Crystal; Case; Theory; Remark; Barrier to migrate 10 Å from its lowest site [eV]
added Mo atom in organosilicate glass (SiCOH), methyl-to-silicon ratio 2:3; total charge +1, sample mean over the set of cells; HSE06 on r2SCAN geometries; "not checked against measurements; the glass is a bond-switching model; an electronic state is unsure; a lower path may be missing"; 1.54
an extra Ge atom in amorphous silicon oxycarbide with 9% C and no H; charge 0, mean over cells; HSE06 on r2SCAN geometries; "not checked against measurements; the glass is a bond-switching model"; 3.24
interstitial Ni in amorphous GeS2; total charge 0, sample mean over the set of cells; r2SCAN+rVV10 on r2SCAN geometries; "not checked against measurements; a learned potential made the glass; the guest binds to a flaw of the glass in some cells; charge or spin leaves the guest in some cells"; 1.66
excess Rh atom dissolved in OSG (SiCOH) with 1 methyl : 3 Si; total charge 0, sample mean over the set of cells; PBEsol on r2SCAN geometries; "not checked against measurements; the glass is a bond-switching model"; 1.59
Bi interstitial in hydrogenated amorphous silicon nitride (a-SiN:H, 20 at.% H); total charge 0, sample mean over the set of cells; DD-PBE0 on r2SCAN geometries; "not checked against measurements; the glass is a bond-switching model; a lower path may be missing; charge or spin leaves the guest in some cells; an electronic state is unsure"; 4.30
interstitial Co in amorphous SnO2; total charge +3, sample mean over the set of cells; PBEsol on r2SCAN geometries; "not checked against measurements; a learned potential made the glass; a lower path may be missing"; 2.59
interstitial Rb in p-OSG (SiCOH), CH3/Si = 2/3; total charge +1, sample mean over the set of cells; PBEsol on r2SCAN geometries; "not checked against measurements; the glass is a bond-switching model"; 0.56
an extra W atom in amorphous GeSe; charge 0, mean over cells; r2SCAN+rVV10 on r2SCAN geometries; "not checked against measurements; a learned potential made the glass; a saddle is unconfirmed; a lower path may be missing"; 3.26
an extra Ni atom in hydrogenated amorphous silicon carbonitride (SiCN:H) with 21% H; charge 0, mean over cells; DD-PBE0 on r2SCAN geometries; "not checked against measurements; the glass is a bond-switching model; the guest binds to a flaw of the glass in some cells"; 2.24
interstitial Zn in amorphous ZrSiO4; total charge +2, sample mean over the set of cells; DD-PBE0 on r2SCAN geometries; "not checked against measurements; a learned potential made the glass"; 1.87
interstitial Zr in amorphous HfO2; total charge +4, sample mean over the set of cells; r2SCAN+rVV10 on r2SCAN geometries; "not checked against measurements; a learned potential made the glass; a saddle is unconfirmed; a lower path may be missing"; 5.91
a-SiOC with 9% C and no H, with a single Ag interstitial; total charge 0, sample mean over the set of cells; DD-PBE0 on r2SCAN geometries; "not checked against measurements; the glass is a bond-switching model; a lower path may be missing"; 0.99
added Ag atom in organosilicate glass (SiCOH), methyl-to-silicon ratio 2:3; total charge 0, sample mean over the set of cells; HSE06 on r2SCAN geometries; "not checked against measurements; the glass is a bond-switching model"; 0.35
interstitial Rh in amorphous Zr2Al2O7; total charge 0, sample mean over the set of cells; r2SCAN+rVV10 on r2SCAN geometries; "not checked against measurements; a learned potential made the glass"; 1.81
interstitial Ir in amorphous TiSi2O6; total charge +1, sample mean over the set of cells; r2SCAN+rVV10 on r2SCAN geometries; "not checked against measurements; a learned potential made the glass; a lower path may be missing"; 2.19
an extra W atom in hydrogenated amorphous silicon carbonitride (SiCN:H) with 39% H; charge 0, mean over cells; PBEsol on r2SCAN geometries; "not checked against measurements; the glass is a bond-switching model; an electronic state is unsure; a saddle is unconfirmed; a lower path may be missing; charge or spin leaves the guest in some cells"; 6.58